Simulation summary

Calculations on Cu$_3$AsO$_6$ (C2/c, monoclinic) with r2SCAN yield an energy above hull of 74 meV/atom, a cohesive energy of 4.02 eV/atom and a density of 5.92 g/cm³.
Calculations on Ca2IrPdN (P4/mmm) with r2SCAN yield a field gradient Vzz (Ir) of -57.4 ×10²¹ V/m² and a field gradient's asymmetry (Ir) of 0.00.